| formula | symmetry | system | experimental value | theory | remark | result |
|---|---|---|---|---|---|---|
| β-silicon nitride | - | P on the N site (P_{N}), charge -1, spin 1/2, on the N site with 3 Si at a mean 1.74 Å, about C1 symmetry, nucleus: Si with 4 N at 1.71 to 1.73 Å, 4.77 Å from the atom with the most spin | - | PBEsol on HSE06 geometries | this charge is never the stable one | Voronoi spin population of the atom 0.020 electrons |
| freestanding (001)-oriented Hf0.5Zr0.5O2 thin film 8 cation layers thick, cut from the ferroelectric orthorhombic Pca2_1 phase | - | P ∥ c, alternating Hf/Zr planes, 2 H2O(ads) per face and 1 H⁺ moved (P+ face → P− face) per 26 Å² | - | HSE06 on r²SCAN+rVV10 geometries | not checked against measurements | surface energy σ (mean of both faces, relative to the crystal and free H2O at 0 K) -0.1 J m⁻²; excess energy over the bulk monoclinic (P21/c) polymorph and free H2O molecules at 0 K 45.7 meV per cation; bulk energy of the parent phase with respect to monoclinic P21/c bulk 67.1 meV per cation |
| OH-terminated α-cristobalite SiO2(101) bearing 4.9 single Si–OH groups per square nanometer | - | C atom (in C12H15HfO; bonded to 3 H and C; one of 2 alike) of the adsorbed product of the step O-Hf(MeCp)2(OMe)* + H2O + H2O → O-Hf(MeCp)2(OH)* + MeOH + H2O (earlier: Hf(MeCp)2Me(OMe) binds at O-H and loses Me as CH4), surface coverage 0.61 nm⁻² | - | HSE06 ΔSCF on r²SCAN+rVV10 geometries | its lab check passed, but had no case like this; the product may have lower forms | C 1s XPS binding energy referred to the vacuum level of the surface before adsorption and calibrated to a single measured peak 290.73 eV |
| rhodium deposition on Rh(111) via successive Rh(EtCp)(chd) and HCHO thermal ALD half-cycles | - | doses: 10 Pa for 2 s then 100 Pa for 10 s, with 5 s purges, chd: 1,3-cyclohexadiene | - | a mean-field microkinetic model on optB88-vdW//rev-vdW-DF2 (worse than guessing on published processes) | this model missed its lab check; the model has no sink for the precursor's carbon, so any that stays limits growth; self-limited growth, with solid C favoured | net growth per cycle (GPC) of Rh at 400 °C 0.81 atoms/nm² |
| scandium-doped Hf0.5Zr0.5O2 in the polar Pca2_1 phase, Sc on 12.5% of cation sites with compensating V_O on 3.12% of O sites | - | (001) layer biaxially strained by 0%, one Hf14Zr14Sc4O62 quasirandom cell, no configurational averaging | - | r²SCAN+rVV10 | not checked against measurements | direction-averaged clamped-strain static permittivity 27.3; ε_zz^S (static, z along the film normal) 37.3; mean high-frequency relative permittivity 4.80; ε_aa(0) at fixed strain, a being the long axis 20.1; static dielectric constant along b at fixed strain 24.7; clamped static relative permittivity along the polar axis c 37.3 |
| 1T-HfS2 | P-3m1 | Mg on Hf's site | - | r²SCAN+rVV10 | - | number of unpaired spins in charge state 0 0.0; number of unpaired spins in charge state -1 1; number of unpaired spins in charge state -2 0.0 |
| D011 NiAl3 | - | - | a = 6.61 Å (ε, oP16, on the paper's own axes) | DFT-PBEsol | - | lattice parameter along the a axis 6.5696 angstrom; unit-cell parameter b 7.3145 angstrom; c 4.7794 angstrom |
| polar orthorhombic (Pca21) HfO2 with Sc on 6.25% of the cation sites and F on 3.12% of the anion sites | - | unstressed, one Hf30Sc2O62F2 special quasi-random structure, single-domain, long axis labelled 1, positive 3 along the polarization relative to the fluorite parent phase | - | DFT-PBEsol | not checked against measurements | second-order elastic constant C44 89 GPa; second-order elastic constant C55 90 GPa; second-order elastic constant C66 128 GPa |
| amorphous In2O3 (a-In2O3) | - | In atom (bonded to 4 O; 3.71 Å from the defect) at interstitial H (charge -1; as H on metal; nearest metals In at 1.8 Å, In at 2.0 Å, In at 3.1 Å, In at 3.4 Å and In at 3.4 Å) | - | HSE06 on r²SCAN geometries | such values missed their lab check, which had only other elements; a learned potential made the glass; usually not the lowest form at this charge; includes a lasting rearrangement of the glass | ¹¹⁵In nuclear quadrupole coupling constant (C_Q) 132 MHz |
| [Fe(CH2N5)(H2O)5]+ in aqueous media | - | octahedral, quintet, ligand bound by 1 ring N; ligand, in any protonation state: 5-aminotetrazolate | - | B3LYP-D4/C-PCM with no outer waters | - | Fe–N(ring) bond length 2.100 angstrom; length of the shortest Fe–OH₂ bond 2.149 angstrom; max. iron–water bond length r(Fe–O_w) 2.202 angstrom |
| hydroxylated m-ZrO2(-111) slab with 4.5 bridge-bonded OH per nm² of surface | - | O atom (bonded to H and C, and to Zr of the surface; donating an H bond to O) of intact adsorbed MeOH, surface coverage 0.75 nm⁻² | - | r²SCAN+rVV10 | a bond of the surface opens | d(O–H) 1.06 angstrom; d(O–C) 1.43 angstrom; length of the O-Zr bond to the substrate 2.23 angstrom; donated H-bond length (H···O) 1.45 angstrom; height above the topmost non-hydrogen atom of the adsorbate-free surface 0.5 angstrom |
| sinoite (disilicon dinitride oxide) | - | Ge on the Si site (Ge_{Si}), charge -1, spin 1/2, about C1 symmetry, nucleus: N with 2 Si at 1.69 to 1.70 Å and 1 Ge at 1.89 Å, 1.89 Å from the atom with the most spin | - | r²SCAN on HSE06 geometries | this charge is never the stable one; in a test radical the isotropic part was over 25% off the all-electron value | ¹⁴N isotropic hyperfine coupling constant 26.5 MHz; axial part b of the ¹⁴N hyperfine interaction (A∥ = a_iso + 2b) 2.10 MHz |